DFT results

hydrogen-passivated Si(100)-2×1 surface with one H bonded to each dimer Si atom, reaction Si-H* + SiMe3(NHSiMe3) → Si-NHSiMe3* + SiHMe3 (ligand's swap with surface hydrogen), A_cell = 1.18 nm² | rev-vdW-DF2//r²SCAN+rVV10 (remark: not checked against measurements) | binding energy of the reactant to the surface (negative if bound) -0.52 eV | E(separated products) − E(separated reactants) -0.07 eV | ΔE (separated reactants → adsorbed products, before desorption) -0.48 eV | desorption energy of the gas-phase product 0.41 eV
missing In atom near the interface of an Al2O3 film on In0.5Ga0.5As(110), distance 2.6 Å into In0.5Ga0.5As from interface 2, (110) lower face of In0.5Ga0.5As meeting Al2O3, site coordinated by 4 As | HSE (remark: one site in one model; the carrier is trapped on other atoms nearby; the defect moves or rebonds away from this site) | M_tot (spin) for charge state -2 1 μ_B | closest As–As distance across the vacancy at charge -2 3.45 Å | maximum Hirshfeld spin moment on a single atom (Ga), charge state -2 0.34 μ_B
HfSiO4 (I41/amd), F on O's site next to Si on Hf's site, in its lowest form at each charge | r²SCAN (remark: not checked against measurements) | ε(0/+1) − Ev 3.72 eV | ∂(ε(+1/0) − E_VBM)/∂P 53 meV/GPa | ∂(E_CBM − ε(+1/0))/∂P -28 meV/GPa
amorphous Al2O3/amorphous InGaZnO4 heterostructure, In atom (bonded to 5 O at 2.07 to 2.19 Å; 2.7 Å from the defect's centre; 6.1 Å into the amorphous InGaZnO4 from the interface) at an O vacancy with added 2 H (charge +4; 6.3 Å into the amorphous InGaZnO4 from the interface) in a stack | r²SCAN ΔSCF on HSE06 geometries (remark: atoms' shifts narrowly missed their lab check; one small model of the interface; includes a wider rearrangement of the stack; an unsure alignment; the passivant doesn't stay bonded at the defect) | change in the same atom's In 3d binding energy on introducing the defect 0.66 eV
V_Si near the SiO2/4H-SiC(1-100) interface, 4H-SiC side of interface 2, depth 5.6 Å, site with 4 C neighbors | HSE (remark: one site in one model; the defect moves or rebonds away from this site; this method missed its lab check) | A_iso(C-13) at the site of maximum spin density, q = +1 125.3 MHz
Mo2C (Pbcn), Sb on Mo's site, rich limits set by the pure elements or spontaneous vacancies, ignoring other compounds | optB86b-vdW on r²SCAN geometries (remark: not checked against measurements) | solution energy of Sb under Mo-rich conditions, relative to bulk Sb 4.00 eV | solution energy of Sb under C-rich conditions, relative to bulk Sb 3.72 eV
trinickel aluminide (No. 221), bound I–vacancy pair, with the vacancy on the Al site,, I adjacent to 12 Ni | r²SCAN+rVV10 on rescaled r²SCAN geometries (remark: not checked against measurements; run without spin, though r2SCAN would give the crystal moments; the lowest interstitial has a host atom off its site, which may take a high barrier to reach; in the undisturbed crystal it would dissolve less, bind to vacancies much more strongly and perhaps move faster; the small cell strains the interstitial, raising its energy) | binding energy Eb between the vacancy and the I interstitial (zero-point vibrations omitted, positive if binding is favourable) 6.71 eV | trapping energy of interstitial iodine at the vacancy (positive if trapping is favourable, including r2SCAN zero-point energy) 6.72 eV
cyclo[C(CH2O)CHCHCHCH]* + O* → cyclo[C(CHO)CHCHCHCH]* + OH* on Ir(100) | rev-vdW-DF2 (remark: not checked against measurements) | surface reaction energy ΔE, each adsorbate in its own cell -0.07 eV
WF6 adsorbed on graphite(0001), coverage 0.77 × 10¹⁴ cm⁻², molecular state | r²SCAN+rVV10 (remark: not checked against measurements) | adsorption energy (negative if bound) -0.39 eV
HF2⁻ attack on SiH3-Br in water leading to Si–Br cleavage, with 3 extra explicit water molecules and 1 M etchant, via an associative route | ωB97M-V/SMD//B3LYP-D4 (remark: this method missed its lab check; rough, as its top isn't a saddle) | gas-phase electronic energy component of the Gibbs free energy of activation at 25 °C -57.2 kJ/mol | implicit solvation term in ΔG‡ (25 °C) 39.5 kJ/mol | contribution of the zero-point energy change to the free energy of activation at 25 °C 2.2 kJ/mol
Br-substituted H/4H-SiC(0001) (one H atop each outermost Si, 1.0 H per nm² replaced), reaction H(surface) + 1/2 Br2(g) → Br(surface) + 1/2 H2(g), 0.98 nm² slab cell | HSE06//r²SCAN+rVV10 (remark: r2SCAN+rVV10 missed its lab check on metals; on the hexagonally stacked one of this polytype's two terraces) | mean energy of reaction for building up this coverage from zero -1.24 eV
protolytic elimination of HI from MoI4 + CH3OH to form Mo(CH3O)I3 in the gas phase | ωB97X-D3(BJ) | ΔSr(T = 298 K, P = 1 bar) 16.0 J/(mol K) | zero-point energy correction to the reaction enthalpy -13.1 kJ/mol
t-HfO2 (001) slab in vacuum (P42/nmc, 6 cation layers), orientation given for a 3.6 × 3.6 × 5.2 Å bulk cell, excess oxygen bound as peroxide, 1 O per 25 Å² cell on each surface | one-shot HSE06 on r²SCAN+rVV10 orbitals and geometries (remark: not checked against measurements; the bare film is only metastable; it may have no barrier to the lower form; only metastable) | surface peroxide formation energy E_f per extra O atom (bare slab reference, O2 reservoir, negative if favorable) 0.293 eV | ionisation energy minus that of the adsorbate-free film (taken from the bulk valence band edge, mean of both sides) -0.06 eV
aqueous cleavage of the Ge-H bond of GeH2(GeH3)-H (a cluster model of germanium) by HF with H3O⁺, extra explicit H2O: 3, etchant: 1 mol/L, preassociated, pathway: direct, no adduct | ωB97M-V/SMD//B3LYP-D4 (remark: this method missed its lab check) | ΔE_elec of the reactant complex vs. separated reactants -21.5 kJ/mol | apparent electronic barrier ΔE‡ from the separated reactants, Ge-F forms, Ge-H breaks and 3 H transfers 85.5 kJ/mol | ΔE_elec of the product complex vs. separated reactants -29.0 kJ/mol
Al substituted for Ti at the (101) twin boundary in TiSi2 (C54 structure), 2.49 solute atoms per square nanometre, a-axis shortest, c-axis longest | LAK + Landauer transport (remark: the same calculation in r2SCAN missed its lab check on pure metals' clean boundaries; may not be converged) | added area-specific resistance vs. the undoped boundary 0.343 fΩ m² | areal resistance 1.31 fΩ m² | average reflection probability R 45.9 % | area-normalised Landauer conductance, G/A 0.3506 ×10¹⁵ S/m²
amorphous oxide with a metal composition of In:Ga:Zn = 2:1:3, Zn atom (neighbours O at 1.92, 1.93 and 2.04 Å; H at 1.69 Å; nearest metal In at 2.76 Å; 1.69 Å from the defect) at an O vacancy holding one H (charge +1; as H on metal; the missing O was bonded to 1 In, 1 Ga and 1 Zn; nearest metals Zn at 1.9 Å, In at 2.2 Å, In at 3.0 Å, Zn at 3.1 Å and Zn at 3.1 Å) | LAK ΔSCF on r²SCAN geometries (remark: not checked against measurements; a learned potential made the glass; includes a lasting rearrangement of the glass; without the cell's charged background, about 0.2 eV higher per unit of positive charge) | EB(Zn 2p) − ⟨EB(Zn 2p, defect-free film)⟩ 0.07 eV
stepped Ag(100) surface with a single Zn adatom at a close-packed step | transition-state theory on r²SCAN+rVV10 (remark: this method missed its lab check on barriers; the prefactor is assumed, and may be tenfold off) | rate constant k(25 °C) per path for descent of the step by the exchange mechanism 1.2e+06 s⁻¹ | rate constant k(100 °C) per path for descent of the step by the exchange mechanism 2.4e+07 s⁻¹ | rate constant k(250 °C) per path for descent of the step by the exchange mechanism 7.8e+08 s⁻¹ | rate constant k(400 °C) per path for descent of the step by the exchange mechanism 5.3e+09 s⁻¹
bare Ta(110) surface, surface Ta atom (bonded to 10 Ta, and to O of the adsorbate; level with the adsorbate-free surface's top heavy atom; one of 2 alike) beside intact adsorbed HCOOH, 0.81 nm⁻² coverage | r²SCAN on r²SCAN+rVV10 geometries | ground-state QTAIM charge of Ta 0.24 e | Ta Bader charge (core-hole state, incl. hole charge) -0.45 e
Ge DB backed by three Ge atoms near the Ge(001)/GeO2 interface, 1.5 Å into the Ge from interface 2, total charge 0, reaction: Ge• + NH3 → Ge-NH2 + H | HISS (remark: one path at one site in one model; the bonds that change differ from those named; the released atom ends up bonded, not free; an end point may not be fully relaxed; may include a change elsewhere in the stack; not checked against measurements) | formation energy of the initial state from the neutral dangling bond and gas-phase NH3 0.13 eV | energy at the top of the minimum-energy path relative to the unreacted neutral dangling bond and isolated NH3 1.50 eV | final-state energy relative to the isolated neutral dangling bond and gas-phase NH3 0.17 eV
antiferrodistortive strontium titanium oxide, Zn_Ti center, charge -1, spin 1/2, about C1 symmetry, nucleus: O with 1 Ti at 1.82 Å, 1 Zn at 2.05 Å and 4 Sr at 2.68 to 2.84 Å, 2.93 Å from the atom with the most spin, mean of 2 alike | DD-PBE0 on HSE06 geometries (remark: this charge is never the stable one; some of the distortion may be the host's own) | isotropic part of the ¹⁷O hyperfine tensor -2.94 MHz | ¹⁷O anisotropic hfi parameter (A∥ − a)/2 -2.09 MHz | oxygen-17 quadrupole coupling constant (QCC) -1.10 MHz | spin-up minus spin-down electron count in the atom's Voronoi cell 0.011 electrons
α-aluminium oxide, (Hf_Al + Mg_Al) complex, charge-state-specific ground-state geometry | DD-r²SCAN (remark: not checked against measurements) | relaxation volume in charge state 0 14.0 Å^3 | slope of the defect formation energy versus biaxial strain in the (001) plane (tensile positive) for charge state 0 -404 meV/% | strain derivative of the defect formation energy for uniaxial stress along [100] (tensile strain positive), charge state 0, minimum over defect orientations -152 meV/% | strain derivative of the defect formation energy for uniaxial stress along [100] (tensile strain positive), charge state 0, maximum over defect orientations -134 meV/%
hexagonal boron nitride, (Al_B + B_N) complex, at the measured lattice, charge -1, spin 1/2, about Cs symmetry, nucleus: N with 3 B at 1.43 to 1.47 Å, 2.51 Å from the atom with the most spin, mean of 2 alike | HSE | ¹⁴N isotropic hyperfine coupling constant 10.4 MHz | ¹⁴N dipolar HFCC A_dip (A∥ = A_iso + 2A_dip) 1.87 MHz | ¹⁴N nuclear quadrupole coupling constant 0.52 MHz | ηQ 0.84 | spin-up minus spin-down electron count in the atom's Voronoi cell 0.035 electrons | atomic s spin population ρs (PAW sphere) 0.004 electrons
gas-phase ion-pair formation e⁻ + SbCl2(NHtBu) → SbCl(NHtBu)⁺ + Cl⁻ + e⁻ | PBE0-D3(BJ)//ωB97X-D3(BJ) (remark: not checked against measurements) | minimum energy thermochemically required for the reaction at 0 K 6.72 eV
hydrogen interstitial (H_i) in amorphous In2O3 | DD-PBE0 (remark: a learned potential made the glass; not checked against measurements; in r2SCAN it would probably ionise first at some sites; a larger cell would probably lower r2SCAN's barrier at some sites) | site-to-site variation (standard deviation) of the lowest single-step migration energy, H moving among metals at charge -1 0.35 eV